formula	system	method	remark	transition level above valence band of orthorhombic Hf0.5Zr0.5O2 (+2/+1) [eV]	transition level above valence band of orthorhombic Hf0.5Zr0.5O2 (+1/0) [eV]
single oxygen vacancy near the interface between (100)-oriented orthorhombic Hf0.5Zr0.5O2 and the amorphous SiO2 beneath it	0.3 Å into the orthorhombic Hf0.5Zr0.5O2 from interface 1, at a site bonded to 1 Hf + 1 Si + 1 Zr	r2SCAN	one site in one model; a metastable level in HSE06; the same calculation in HSE06 missed its lab check	3.77	2.31